Calculated properties

## clean Ru(0001), reaction Ru(PhEt)(Et-chd) → Ru(PhEt)* + Et-chd* (Ru(PhEt)(Et-chd) = (1-ethyl-1,4-cyclohexadiene)(ethylbenzene)ruthenium) at a full inhibitor layer of butylphosphonic acid (bound by BuPO3H2 → PC4H10O3* + ½ H2; 5.7 per nm²), 1.57 nm² surface unit cell, gas-phase pressure of 10 Pa
transition-state theory on optB88-vdW//r²SCAN+rVV10 results
remark: not checked against measurements; a surface atom is drawn up, over an unknown barrier; crowded by its periodic images; from a constrained structure, not a true saddle; its electronic state is in doubt; the final products' energy is unknown; the reference layer relaxed to a lower form; with estimated vibrations
log10 of the site-normalised net rate (s⁻¹) at 150 °C, parallel reactions not considered: -73.5
log10 of the site-normalised net rate (s⁻¹) at 250 °C, parallel reactions not considered: -59.5
log10 of the site-normalised net rate (s⁻¹) at 350 °C, parallel reactions not considered: -50.0

## amorphous SiO2 with 4.1 OH per nm², reaction O-H* + HfCp(OMe)3 → O-Hf(C5H5)(OMe)2* + MeOH (HfCp(OMe)3 = (cyclopentadienyl)trimethoxohafnium) at a full inhibitor layer of bis(dimethylamino)dimethylsilane (bound by SiMe2(NMe2)2 + H* → SiC4H12N* + C2H7N; 2.1 per nm²), 1.45 nm² cell, gas at 10 Pa
transition-state theory on ωB97M-V//r²SCAN+rVV10 results
remark: not checked against measurements; one patch of a glass that a learned potential made; the slab has a lower form; with estimated vibrations
log10 of the site-normalised net rate (s⁻¹) at 150 °C, parallel reactions not considered: -3.1
log10 of the site-normalised net rate (s⁻¹) at 250 °C, parallel reactions not considered: -3.6
log10 of the site-normalised net rate (s⁻¹) at 350 °C, parallel reactions not considered: -4.0

## clean W(110), reaction AlEt3 → C6H14Al* + H* (by C-H scission; AlEt3 = triethylaluminium) at a full inhibitor layer of (dimethylamino)trimethylsilane (bound by SiMe3(NMe2) → SiC5H14N* + ½ H2; 2.0 per nm²), 1.48 nm² surface unit cell, gas-phase pressure of 10 Pa
transition-state theory on rev-vdW-DF2//r²SCAN+rVV10 results
remark: not checked against measurements; assumes that the H is carried off; from a constrained structure, not a true saddle; the top may be a constrained point on the way into the layer; with estimated vibrations
log10 of the site-normalised net rate (s⁻¹) at 150 °C, parallel reactions not considered: -5.7
log10 of the site-normalised net rate (s⁻¹) at 250 °C, parallel reactions not considered: -4.9
log10 of the site-normalised net rate (s⁻¹) at 350 °C, parallel reactions not considered: -4.3

## amorphous Si3N4 with surface densities of 4.3 NH2 and 4.3 NH per nm², reaction [C4H10O3Si]H* + HfCp(NMe2)3 → [C4H10O3Si]Hf(C5H5)(NMe2)2* + HNMe2 (HfCp(NMe2)3 = (cyclopentadienyl)tris(dimethylamido)hafnium) at a full inhibitor layer of butyltrihydroxysilane (bound by Si(nBu)(OH)3 + NH2* → SiC4H11O3* + NH3; 3.4 per nm²), less one molecule per cell,, 1.16 nm² surface unit cell, gas-phase pressure of 10 Pa
transition-state theory on HSE06-D3(BJ)//r²SCAN+rVV10 results
remark: not checked against measurements; its edge-sharing tetrahedra may be unusually reactive; one patch of a glass that a learned potential made; the reference layer relaxed to a lower form; the slab has a lower form; with estimated vibrations
log10 of the site-normalised net rate (s⁻¹) at 150 °C, parallel reactions not considered: 4.1
log10 of the site-normalised net rate (s⁻¹) at 250 °C, parallel reactions not considered: 4.1
log10 of the site-normalised net rate (s⁻¹) at 350 °C, parallel reactions not considered: 3.8

## a-HfO2 (6.7 OH/nm²), reaction O-H* + Ru(dmbd)(CO)3 → O-Ru(CO)3(dmbd·H)* (Ru(dmbd)(CO)3 = tricarbonyl(2,3-dimethylbutadiene)ruthenium), 1.19 nm² surface unit cell, gas-phase pressure of 10 Pa
transition-state theory on rev-vdW-DF2//r²SCAN+rVV10 results
remark: this method missed its lab check on sticking probabilities; a lower path may exist; one patch of a glass that a learned potential made; the product can fall back, so it assumes a further step that takes 1 s; with estimated vibrations
log10 of the site-normalised net rate (s⁻¹) at 150 °C, parallel reactions not considered: -16.7
log10 of the site-normalised net rate (s⁻¹) at 250 °C, parallel reactions not considered: -16.3
log10 of the site-normalised net rate (s⁻¹) at 350 °C, parallel reactions not considered: -16.0
log10 of the site-normalised net rate (s⁻¹) at 450 °C, parallel reactions not considered: -15.7

## bare TiN(100) surface, reaction MoCl5 → MoCl4* + Cl* at a full inhibitor layer of acetic acid (bound by AcOH → C2H3O2* + ½ H2; 5.6 per nm²), 1.78 nm² surface unit cell, gas-phase pressure of 10 Pa
transition-state theory on r²SCAN+rVV10 results
remark: not checked against measurements; a product has no bond to the surface, and might desorb; each molecule is taken to wait as the bound ion; from a constrained structure, not a true saddle; its electronic state is in doubt; the adsorbed precursor is ionized, so this holds only at about one per cell; the product can fall back, so it assumes a further step that takes 1 s; with estimated vibrations
log10 of the site-normalised net rate (s⁻¹) at 250 °C, parallel reactions not considered: -21.0
log10 of the site-normalised net rate (s⁻¹) at 400 °C, parallel reactions not considered: -16.8
log10 of the site-normalised net rate (s⁻¹) at 550 °C, parallel reactions not considered: -15.2

## amorphous Al2O3 with 7.2 OH per nm², reaction O-H* + MoO2Cl2 → O-MoO2Cl* + HCl at a full inhibitor layer of pyrrole (bound by pyrrole + OH* → C4H4N* + H2O; 2.7 per nm²), less one molecule per cell,, 1.11 nm² cell, gas at 10 Pa
transition-state theory on r²SCAN+rVV10 results
remark: not checked against measurements; no saddle was found; one patch of a glass that a learned potential made; the products lie above the transition state; the slab has a lower form; with estimated vibrations
log10 of the site-normalised net rate (s⁻¹) at 250 °C, parallel reactions not considered: 3.6
log10 of the site-normalised net rate (s⁻¹) at 400 °C, parallel reactions not considered: 3.2
log10 of the site-normalised net rate (s⁻¹) at 550 °C, parallel reactions not considered: 2.9

## clean Cu(111), reaction HfCp(NMe2)3 → C11H22HfN3* + H* (by C-H scission; HfCp(NMe2)3 = (cyclopentadienyl)tris(dimethylamido)hafnium) at a full inhibitor layer of 1-hexyne (bound by BuCCH → C6H9* + ½ H2; 6.1 per nm²), less one molecule per cell,, 1.48 nm² surface unit cell, gas-phase pressure of 10 Pa
transition-state theory on r²SCAN+rVV10 results
remark: not checked against measurements; a surface atom is drawn up, over an unknown barrier; from a constrained structure, not a true saddle; the final products' energy is unknown; with estimated vibrations
log10 of the site-normalised net rate (s⁻¹) at 150 °C, parallel reactions not considered: -33.9
log10 of the site-normalised net rate (s⁻¹) at 250 °C, parallel reactions not considered: -27.9
log10 of the site-normalised net rate (s⁻¹) at 350 °C, parallel reactions not considered: -23.8

## bare Mo(110), reaction Ru(EtCp)2 → Ru(EtCp)* + EtCp* (Ru(EtCp)2 = bis(ethylcyclopentadienyl)ruthenium) at a full inhibitor layer of butylphosphonic acid (bound by BuPO3H2 → PC4H10O3* + ½ H2; 5.9 per nm²), less one molecule per cell,, 1.54 nm² cell, gas at 10 Pa
transition-state theory on optB88-vdW//r²SCAN+rVV10 results
remark: not checked against measurements; a surface atom is drawn up, over an unknown barrier; from a constrained structure, not a true saddle; its electronic state is in doubt; the final products' energy is unknown; the reference layer relaxed to a lower form; with estimated vibrations
log10 of the site-normalised net rate (s⁻¹) at 150 °C, parallel reactions not considered: -93.9
log10 of the site-normalised net rate (s⁻¹) at 250 °C, parallel reactions not considered: -76.2
log10 of the site-normalised net rate (s⁻¹) at 350 °C, parallel reactions not considered: -64.2